Computed values

Q: What does r2SCAN-L give for Hf₃S₂Se₃Te (P3m1, trigonal) (remark: doubtful: it includes the strain energy of another functional's geometry)?
A: The formation energy is -1.47 eV/atom.

Task: estimate the rev-vdW-DF2 result for LiScCuAl (F4̄3m, cubic).
Answer: lowest optical phonon at the zone centre (negative if imaginary) 199.9 cm⁻¹

Q: What does PBEsol give for ScHfAu₄ (P4/mmm, tetragonal)?
A: The elastic constant C33 is 303.8 GPa, the elastic constant C44 is 73.24 GPa, the Drude plasma energy (mean over directions) is 3.486 eV, the Drude plasma energy (in the basal plane) is 4.160 eV, the Drude plasma energy (along c) is 1.365 eV and the resistivity times mean free path, ρλ (mean over directions) is 24.85 10⁻¹⁶ Ω m².

Q: What does r2SCAN+rVV10 give for Sc₄HfRu (P4/mmm, tetragonal)?
A: The volume is 21.7 Å³/atom.